Computed values

1. GeVCSn (P-4m2): DFT-PBEsol density of states within about 0.2 eV of the Fermi level 0.618 states/eV per atom, spin polarisation near the Fermi level 24.00 %, largest spin moment on one atom 0.833 μB
2. Ce2RuAlO6 (P4/mmm), at 5 GPa: DFT-PBEsol volume 11 Å³ per atom
3. LiCaAlF6 (P312): r²SCAN+D3(BJ) (remark: doubtful: it includes the strain energy of another functional's geometry) energy of formation -3.9 eV per atom
4. HfZrO4 (P2_1/c): DFT-PBE density 7.172 g/cm³, mean distance to the nearest neighbour 2.099 Å, lattice constant a 5.859 Å, lattice constant b 4.880 Å, lattice constant c 5.858 Å, β of the conventional cell 112.7 °
5. FeSe, isolated sheet, biaxial strain ε_∥ = -2%: PET-OMAD-S (machine-learned potential) (remark: without LO-TO splitting) top optical phonon 362 cm⁻¹
6. NaYF4 (R-3m), +0.5% uniaxial strain along [0001]: PET-MAD-S 1.6 (machine-learned potential) lowest optical phonon at the zone centre (negative if imaginary) 112.5 cm⁻¹
7. Hf4Ti2C3N3 (Pm): PET-OMAD-S (machine-learned potential) volume 11 Å³ per atom
8. HfZr (P-6m2), ε_biax = +1% in the (0001) plane: DFT-PBEsol lowest optical phonon at the zone centre (negative if imaginary) 82.86 cm⁻¹
9. KLaTi2O6 (I-42m): BLYP calculated band gap 1.8 eV
10. Ti3VO8 (P-4m2), uniaxial strain ε = -3% along [001]: DFT-PBE calculated band gap 0.0 eV
11. ScTeCl, sheet, +2% uniaxial strain along a shortest lattice vector: DFT-r2SCAN lattice constant a 4.569 Å, mean distance to the nearest neighbour 2.455 Å, height between the outermost atoms 5.963 Å, shortest distance from Sc to its first shell of neighbours 2.264 Å, longest distance from Sc to its first shell of neighbours 2.264 Å, transverse strain in the plane -1.516 %
12. zinc-blende AlAs (F-43m), +4.5% strain along [001], no Poisson relaxation: DFT-PBE energy relative to the unstrained cell 14.97 meV/atom, uniaxial stress, positive in tension 4.487 GPa
13. NbWS4, isolated sheet: PET-OMat-S (machine-learned potential) (remark: without LO-TO splitting) top optical phonon 412 cm⁻¹
14. perovskite KMgH3: DFT-r2SCAN (remark: without LO-TO splitting) top optical phonon 1214 cm⁻¹
15. VNbO4 (Cmmm): DFT-PBE net moment 0.3 μB per atom
16. NbWS3Te (P3m1): PBE+D3(BJ) density 7.114 g/cm³, mean distance to the nearest neighbour 2.491 Å, lattice constant a 3.315 Å, lattice constant c 12.28 Å, mean distance from the Nb site to its 6 nearest neighbours 2.467 Å